Q: What does DFT-HSE06 give for Rb2NaCaF6 (Fm-3m) (at 6 GPa)?
A: The V/N is 15.7 Å3/atom.

Q: What does DFT (LDA) give for SrPbO$_2$ (Pmc2$_1$, orthorhombic)?
A: The V/N is 16.7 Å3/atom.

Task: estimate the r²SCAN+D3(BJ) result for ordered PtS$_{1.5}$Te$_{0.5}$ (P3m1, trigonal).
Answer: V/N 20.0 Å3/atom

Task: estimate the DFT-HSE06 result for Cu$_3$Au$_2$Sn (C2/m, monoclinic) (-3% (010) biaxial strain).
Answer: V/N 15.7 Å3/atom